r²SCAN run on tetragonal Al3Ni12W (P4/mmm, No. 123) finished: Vzz at the W nucleus = 4.22 ×10²¹ V/m², EFG asymmetry (W) = 0.00
r²SCAN run on monoclinic Sn2FeSc2 (C2/m, No. 12) finished: Vzz at the Fe nucleus = 2.77 ×10²¹ V/m², EFG asymmetry (Fe) = 0.08
r²SCAN run on rhombohedral SrRuO3 (SRO) (R-3c, No. 167) finished: Vzz at the Sr nucleus = 2.88 ×10²¹ V/m², EFG asymmetry (Sr) = 0.00, size of the Sr NMR quadrupolar coupling CQ = 21.2 MHz, maximum strontium nuclear quadrupole resonance (NQR) frequency = 3.54 MHz, Vzz at the Ru nucleus = -0.88 ×10²¹ V/m², EFG asymmetry (Ru) = 0.00
r²SCAN run on RbPtO2 (Cmcm) finished: Vzz at the Rb nucleus = -2.53 ×10²¹ V/m², EFG asymmetry (Rb) = 0.66, size of the Rb NMR quadrupolar coupling CQ = 8.18 MHz, maximum rubidium nuclear quadrupole resonance (NQR) frequency = 4.38 MHz, Vzz at the O nucleus = 4.57 ×10²¹ V/m², EFG asymmetry (O) = 0.26
r²SCAN run on tetragonal Mn5VTi4 (P4/mmm, No. 123) finished: Vzz at the V nucleus = -0.13 ×10²¹ V/m², EFG asymmetry (V) = 0.00, size of the V NMR quadrupolar coupling CQ = 0.160 MHz, maximum vanadium nuclear quadrupole resonance (NQR) frequency = 0.034 MHz
r²SCAN run on Sc2MgTiN (P4/mmm) finished: Vzz at the Sc nucleus = -5.27 ×10²¹ V/m², EFG asymmetry (Sc) = 0.32, size of the Sc NMR quadrupolar coupling CQ = 28.0 MHz, maximum scandium nuclear quadrupole resonance (NQR) frequency = 5.94 MHz, Vzz at the Mg nucleus = -0.15 ×10²¹ V/m², EFG asymmetry (Mg) = 0.00
r²SCAN+rVV10 run on tetragonal Bi2SnY4 (I-42d, No. 122) finished: Vzz at the Y nucleus = 1.36 ×10²¹ V/m², EFG asymmetry (Y) = 0.28, Vzz at the Sn nucleus = 6.81 ×10²¹ V/m², EFG asymmetry (Sn) = 0.00, Vzz at the Bi nucleus = 17.2 ×10²¹ V/m², EFG asymmetry (Bi) = 0.45
r²SCAN+U run on monoclinic MnMgF5 (P2_1/c, No. 14) finished: Vzz at the Mg nucleus = 0.98 ×10²¹ V/m², EFG asymmetry (Mg) = 0.21, size of the Mg NMR quadrupolar coupling CQ = 4.69 MHz, maximum magnesium nuclear quadrupole resonance (NQR) frequency = 1.40 MHz, Vzz at the Mn nucleus = -5.53 ×10²¹ V/m², EFG asymmetry (Mn) = 0.15
r²SCAN run on tetragonal Ga2InRh5Ca2 (P4/mbm, No. 127) finished: Vzz at the Ca nucleus = 2.65 ×10²¹ V/m², EFG asymmetry (Ca) = 0.75, size of the Ca NMR quadrupolar coupling CQ = 2.61 MHz, maximum calcium nuclear quadrupole resonance (NQR) frequency = 0.526 MHz, Vzz at the In nucleus = 3.95 ×10²¹ V/m², EFG asymmetry (In) = 0.00
r²SCAN+rVV10 run on GaSb (P42/mnm) finished: Vzz at the Ga nucleus = 2.22 ×10²¹ V/m², EFG asymmetry (Ga) = 0.06, size of the Ga NMR quadrupolar coupling CQ = 9.16 MHz, maximum gallium nuclear quadrupole resonance (NQR) frequency = 4.58 MHz, Vzz at the Sb nucleus = 1.49 ×10²¹ V/m², EFG asymmetry (Sb) = 0.05
r²SCAN+rVV10 run on Mn2IrTe6 (P-31m) finished: Vzz at the Mn nucleus = 1.02 ×10²¹ V/m², EFG asymmetry (Mn) = 0.00, size of the Mn NMR quadrupolar coupling CQ = 8.11 MHz, maximum manganese nuclear quadrupole resonance (NQR) frequency = 2.43 MHz, Vzz at the Te nucleus = -7.75 ×10²¹ V/m², EFG asymmetry (Te) = 0.77
r²SCAN run on Sr12Ga6Al (Im-3) finished: Vzz at the Sr nucleus = 4.31 ×10²¹ V/m², EFG asymmetry (Sr) = 0.32, size of the Sr NMR quadrupolar coupling CQ = 31.8 MHz, maximum strontium nuclear quadrupole resonance (NQR) frequency = 5.25 MHz, Vzz at the Ga nucleus = 5.31 ×10²¹ V/m², EFG asymmetry (Ga) = 0.52